Calculated properties

Compound, Symmetry, Case, Method, Remark, Binding energy of the complex (positive if association is favoured) [eV]
Cu, Fm-3m, "O-P pair (interstitial O and P on Cu's site), 108-site supercell, 1.64 Å apart, sharing no host neighbours, O beside 4 Cu", PBEsol on rescaled r²SCAN geometries, not checked against measurements, 0.505